First-principles data

formula & symmetry & case & functional & remark & result & lab value \\
\hline
tetragonal CdZnS$_{2}$ & I-42d & at the lattice parameters of MgZnS$_{2}$ & HSE12s & - & calculated band-gap energy 2.92 eV & - \\
NiAsTe & Pmn21 & on the lattice of NiAsSe & r²SCAN & - & frequency of the lowest Γ-point optical mode (negative values denote imaginary frequencies) 96.21 cm⁻¹ & - \\
InGeTe2 & R-3m & -0.5% uniaxial strain along [1-100] & LDA (VWN) & - & average DOS within approximately ±0.2 eV of the Fermi level 0.437 states/eV per atom; Fermi-surface average of v$_{F}$ 7.188 10⁵ m/s & - \\
monoclinic Y$_{3}$Ag$_{4}$InS$_{8}$ & C2/m & - & PBEsol & - & unit-cell parameter a 13.84 Å; b-axis lattice constant 7.966 Å; c 8.810 Å; mass per unit volume 4.343 g/cm³; mean NN distance 2.405 Å; β (conventional cell) 122.6 degrees & - \\
tetragonal K$_{2}$AgF$_{5}$ & P4/mmm & - & PBEsol & - & average DOS within approximately ±0.4 eV of the Fermi level 0.430 states/eV per atom; elastic constant C$_{11}$ 34.00 GPa; elastic constant C$_{12}$ 6.27 GPa; elastic constant C$_{13}$ 11.48 GPa; elastic constant C$_{33}$ 63.31 GPa; elastic constant C$_{44}$ -2.51 GPa & - \\
Ba2SrLu4O9 & R3 & - & MACE-MPA-0 (machine-learned potential) & - & polycrystalline shear modulus in the Voigt-Reuss-Hill approximation 56.49 GPa; Hill-averaged Young's modulus 145.2 GPa; elastic constant C$_{11}$ 204.2 GPa; elastic constant C$_{12}$ 85.06 GPa; elastic constant C$_{13}$ 54.71 GPa; elastic constant C$_{33}$ 218.0 GPa & - \\
rhombohedral Cd$_{4}$ZnSe$_{5}$ & R-3m & - & MACE-MPA-0 (machine-learned potential) & - & volume per atom 22.8 Å³ per atom & - \\
rhombohedral Sc$_{2}$C$_{3}$N$_{6}$ & R-3c & - & r²SCAN & - & ΔH$_{f}$ -0.90 eV/atom & - \\
alpha-SnS & Pnma & - & PBEsol & doubtful: it relaxed to a cell whose proportions differ from the given one's by over 8% & calculated band-gap energy 0.54 eV & band gap = 1.08 eV (300 K, optical absorption) \\
triclinic Cs$_{3}$La$_{3}$Te$_{2}$S$_{4}$ & P1 & - & MACE-MPA-0 (machine-learned potential) & - & volume per atom 37.4 Å³ per atom & - \\
hexagonal Pd$_{5}$Mg & P-62m & - & PBEsol & doubtful & average DOS within approximately ±0.2 eV of the Fermi level 1.238 states/eV per atom & - \\
trigonal SrSbBiO$_{6}$ & P312 & -1.5% [11-20] uniaxial strain & HSE06 & - & calculated band-gap energy 3.38 eV & - \\
AlPO4 & P21 & - & HSE06 & - & unit-cell parameter a 5.082 Å; b-axis lattice constant 8.450 Å; c 5.140 Å; mass per unit volume 2.110 g/cm³; mean NN distance 1.555 Å; β (conventional cell) 119.6 degrees & AlPO4 (berlinite, P3121): density = 2.62 g/cm³ (298 K) \\
rhombohedral In$_{2}$Ga$_{3}$P$_{4}$Sb & R3m & (0001) biaxial strain, ε$_{∥}$ = +1.6%, ε$_{⊥}$ = 0 & SOGGA & - & frequency of the lowest Γ-point optical mode (negative values denote imaginary frequencies) 36.85 cm⁻¹ & - \\
Cd₅SSeTe₃ & R3m, #160 & [0001] axis strained uniaxially by -0.8% & LDA & - & elastic strain energy 0.339 meV/atom; longitudinal stress in uniaxial tension (+) or compression (−) -0.460 GPa & - \\
Y4S5Te & C2/m & - & PET-OMAD-S (machine-learned potential) & without LO-TO splitting & highest Γ-point phonon frequency 315 cm⁻¹ & - \\